| Formula | Case | Theory | Remark | Result |
|---|---|---|---|---|
| wurtzite GaN co-doped with Ca (4.17% of cation sites) and Zr (4.17% of cation sites) | stress-free, Ga44Ca2Zr2N48 SQS supercell, one configuration, monodomain | r²SCAN | not checked against measurements | piezoelectric stress constant e33 0.95 C/m²; piezoelectric stress constant e31 -0.43 C/m²; piezoelectric stress constant e15 -0.29 C/m²; e31,eff of a substrate-clamped thin film -0.72 C/m² |
| polar orthorhombic Hf0.25Zr0.75O2 (S.G. 29, Pca21), 4.69% O site vacancies, uncompensated | no applied stress, random alloy modelled by one Zr24Hf8O61 SQS, single-domain, axis convention: 1 the longest axis, 3 parallel to P on the fluorite-referenced branch | GGA-PBEsol | not checked against measurements | piezoelectric stress constant e33 -2.03 C/m²; piezoelectric stress constant e31 -1.29 C/m²; piezoelectric stress constant e32 -1.59 C/m²; piezoelectric stress constant e15 -0.21 C/m²; piezoelectric stress constant e24 0.73 C/m² |
| Ce-alloyed polar Pca2₁ Hf0.5Zr0.5O2 with Ce on 6.25% of cation sites | (001) thin film under +3% epitaxial strain, equal biaxial, one Hf15Zr15Ce2O64 SQS supercell, single-domain, Cartesian 1 along the longest lattice vector of the polar cell, 3 along +P with fluorite as the zero of polarization | r²SCAN | not checked against measurements | piezoelectric stress constant e33 -2.94 C/m²; piezoelectric stress constant e31 -5.34 C/m²; piezoelectric stress constant e32 -2.86 C/m²; piezoelectric stress constant e15 -0.92 C/m²; piezoelectric stress constant e24 0.12 C/m² |
| wz-ZnO with a cation-site Ca concentration of 8.33% | (0001) film, 0% biaxial strain, one Zn44Ca4O48 SQS, single-domain | GGA-PBEsol | not checked against measurements | piezoelectric stress constant e33 1.38 C/m²; piezoelectric stress constant e31 -0.63 C/m²; piezoelectric stress constant e15 -0.46 C/m²; e31,eff of a substrate-clamped thin film -1.43 C/m² |
| polar orthorhombic HfO2 (S.G. 29, Pca21), 3.12% O site vacancies, uncompensated | (111) layer strained +2% along both in-plane axes, Hf32O62 cell, single ferroelectric domain, long axis labeled 1, polarized along axis 3 relative to the fluorite structure | r2SCAN+rVV10 | not checked against measurements | piezoelectric stress constant e33 -1.60 C/m²; piezoelectric stress constant e31 -2.16 C/m²; piezoelectric stress constant e32 -1.57 C/m²; piezoelectric stress constant e15 -0.35 C/m²; piezoelectric stress constant e24 0.64 C/m² |
| polar orthorhombic (Pca21) Hf0.5Zr0.5O2 with Y on 6.25% of the cation sites, Ti on 3.12% of the cation sites and compensating vacancies on 1.56% of the O sites | stress-free, one quasi-random Zr15Hf14Y2TiO63 cell, single domain, axis 1 the long one and 3 along the polarization as counted from fluorite | DFT-LDA | not checked against measurements | piezoelectric stress constant e33 -1.32 C/m²; piezoelectric stress constant e31 -0.85 C/m²; piezoelectric stress constant e32 -1.30 C/m²; piezoelectric stress constant e15 -0.06 C/m²; piezoelectric stress constant e24 0.80 C/m² |
| wurtzite Ga0.75Sc0.25N with Y on 16.7% of the cation sites | stress-free, one quasi-random Ga28Sc12Y8N48 cell, single domain | DFT-LDA | not checked against measurements | piezoelectric stress constant e33 2.46 C/m²; piezoelectric stress constant e31 -0.65 C/m²; piezoelectric stress constant e15 -0.30 C/m²; e31,eff of a substrate-clamped thin film -2.34 C/m² |
| polar orthorhombic (Pca21) Hf0.5Zr0.5O2 with Y on 12.5% of the cation sites, Ge on 6.25% of the cation sites and compensating vacancies on 3.12% of the O sites | stress-free, one quasi-random Hf13Zr13Y4Ge2O62 cell, single domain, axis 1 the long one and 3 along the polarization as counted from fluorite | DFT-LDA | not checked against measurements; functionals disagree widely | piezoelectric stress constant e33 -1.91 C/m² |